Calculated properties

Crystal & Space group & System & Theory & Result \\
\hline
Ca2Ni4AlSi3 & P-4m2 & neutral Si-on-Ni antisite (site 1 of 3), 30-atom cell & DFT (LDA) & electronic density of states near the Fermi level (within about 0.4 eV) 0.549 states/eV per atom \\
VTaO4 & P21/c & - & DFT-PBEsol & electronic density of states near the Fermi level (within about 0.4 eV) 0.374 states/eV per atom; spin polarisation of the electronic states near the Fermi level 92.57 %; VRH shear modulus G 106.3 GPa; Young's modulus (Voigt–Reuss–Hill average) 276.9 GPa; largest single-site spin moment (m$_{max}$) 1.511 μ_B; Poisson's ratio from the Hill-averaged bulk and shear moduli 0.302 \\
Zr$_{3}$TiSeTe$_{7}$ & P3m1 & phosphorus on the tellurium site (site 6 of 7), site fraction 1/21 & r²SCAN+D3(BJ) & electronic density of states near the Fermi level (within about 0.4 eV) 0.339 states/eV per atom \\
TaPd$_{6}$Zn & P4/mmm & neutral carbon at an interstitial site, supercell of 32 atoms & DFT-r2SCAN & electronic density of states near the Fermi level (within about 0.4 eV) 0.315 states/eV per atom \\
MnRh$_{2}$Ga & Fm$\bar{3}$m & nickel on the manganese site, Ni doping level: 12.5% & DFT-r2SCAN & electronic density of states near the Fermi level (within about 0.4 eV) 0.530 states/eV per atom; spin polarisation of the electronic states near the Fermi level 53.33 %; net μ$_{spin}$ per cell 33.12 μ_B; largest single-site spin moment (m$_{max}$) 3.870 μ_B \\
In$_{2}$ScAgPd$_{2}$ & I4mm & - & DFT-r2SCAN & electronic density of states near the Fermi level (within about 0.4 eV) 0.316 states/eV per atom; enthalpy of mixing ΔH$_{mix}$ from the P4/mmm end members In$_{2}$ScPd$_{3}$ and In$_{2}$ScAg$_{3}$ -5.778 meV per atom \\
Ba$_{2}$PdAu$_{6}$Si & R$\bar{3}$m & neutral barium self-interstitial, supercell of 30 atoms & r²SCAN-L & electronic density of states near the Fermi level (within about 0.4 eV) 0.398 states/eV per atom \\
ZrTi6Sn4 & R-3m & neutral Sn vacancy (10-fold site), 33-atom cell & r²SCAN+D3(BJ)-ATM & electronic density of states near the Fermi level (within about 0.4 eV) 1.007 states/eV per atom \\
Fe$_{3}$Pt & R$\bar{3}$m & silver on the platinum site, site fraction 1/8 & DFT-r2SCAN & electronic density of states near the Fermi level (within about 0.4 eV) 0.577 states/eV per atom; spin polarisation of the electronic states near the Fermi level -50.28 %; net μ$_{spin}$ per cell 72.81 μ_B; largest single-site spin moment (m$_{max}$) 3.024 μ_B \\
K2OsBr6 & Fm-3m & S substituting for Br, 16.7% S & WC & electronic density of states near the Fermi level (within about 0.4 eV) 0.522 states/eV per atom \\
IrCo4Cu3Al8 & Pmm2 & - & DFT-PBEsol & electronic density of states near the Fermi level (within about 0.4 eV) 0.397 states/eV per atom; spin polarisation of the electronic states near the Fermi level 4.18 %; largest single-site spin moment (m$_{max}$) 0.280 μ_B \\
Y$_{6}$CSe$_{5}$ & C2/m & neutral selenium self-interstitial, supercell of 36 atoms & DFT-r2SCAN & electronic density of states near the Fermi level (within about 0.4 eV) 0.333 states/eV per atom \\
MgLaZn$_{2}$In & F222 & - & DFT-r2SCAN & electronic density of states near the Fermi level (within about 0.4 eV) 0.498 states/eV per atom \\
mitrofanovite Pt$_{3}$Te$_{4}$ & - & ruthenium on the platinum site (next to 6 Te), site fraction 1/12 & DFT-PBEsol & electronic density of states near the Fermi level (within about 0.4 eV) 0.451 states/eV per atom \\
CaHfPd$_{6}$ & P4/mmm & sodium on the calcium site, site fraction 1/4 & HISS & electronic density of states near the Fermi level (within about 0.4 eV) 0.255 states/eV per atom \\
ScZrCoGe2 & C2/m & Ti substituting for Sc, 16.7% Ti & DFT-r2SCAN & electronic density of states near the Fermi level (within about 0.4 eV) 0.571 states/eV per atom \\
SrY$_{4}$Se$_{5}$ & R$\bar{3}$m & - & rMS-RPBEl & electronic density of states near the Fermi level (within about 0.4 eV) 0.400 states/eV per atom \\
Y$_{4}$Hf$_{2}$As$_{5}$P & Cm & - & DFT (LDA) & electronic density of states near the Fermi level (within about 0.4 eV) 0.293 states/eV per atom \\
Ca$_{2}$Zn$_{2}$In & P4/mbm & tin on the indium site, site fraction 1/6 & DFT-r2SCAN & electronic density of states near the Fermi level (within about 0.4 eV) 0.549 states/eV per atom \\
fluorite-type PtSn$_{2}$ & - & ruthenium on the tin site, site fraction 1/16 & DFT-r2SCAN & electronic density of states near the Fermi level (within about 0.4 eV) 0.423 states/eV per atom \\
Y6Ge2Se3S & P-1 & neutral Y vacancy (next to 1 Ge, 2 S and 3 Se), 36-atom cell & DFT-r2SCAN & electronic density of states near the Fermi level (within about 0.4 eV) 0.218 states/eV per atom \\
Ti$_{4}$CP$_{2}$N & P$\bar{3}$m1 & - & HSE12s & electronic density of states near the Fermi level (within about 0.4 eV) 0.321 states/eV per atom \\
LaVN$_{2}$ & P3$_{1}$21 & - & DFT-HSE06 & electronic density of states near the Fermi level (within about 0.4 eV) 0.437 states/eV per atom \\
PdCu$_{4}$ & C2/m & neutral palladium vacancy defect, supercell of 30 atoms & optPBE-vdW & electronic density of states near the Fermi level (within about 0.4 eV) 0.314 states/eV per atom \\